Calculated properties

Q: What does MS2 give for WSnS2Se2 (P-6m2) (remark: doubtful: it includes the strain energy of another functional's geometry)?
A: The formation energy is -0.28 eV atom⁻¹.

Task: estimate the DFT-PBEsol result for Cs2KLa3Te6 (C2/m).
Answer: formation energy -1.45 eV atom⁻¹

Q: What does DFT (LDA) give for Hf3ZrV2N6 (P-6m2) (remark: doubtful: it includes the strain energy of another functional's geometry)?
A: The formation energy is -2.01 eV atom⁻¹.

Q: What does PET-MAD-S 1.6 (machine-learned potential) give for SrInAlTe2Se2 (Pnc2)?
A: The formation energy is -1.15 eV atom⁻¹.

Q: What does DFT-PBEsol give for fluorite-type BaBr$_2$ (#225)?
A: The formation energy is -2.40 eV atom⁻¹.
Experimentally, BaBr2 (orthorhombic, Pnma) has a formation enthalpy of -757.7 kJ/mol (298 K).

Q: What does DFT-PBEsol give for ordered GaP$_{0.25}$As$_{0.75}$ (#160)?
A: The formation energy is -0.33 eV atom⁻¹.

Task: estimate the DFT (LDA) result for RbAgSeTe$_2$ (#15) (remark: doubtful: it includes the strain energy of another functional's geometry).
Answer: formation energy -0.33 eV atom⁻¹

Task: estimate the DFT-r2SCAN result for Sr$_3$Sc$_2$O$_6$ (#139).
Answer: formation energy -3.40 eV atom⁻¹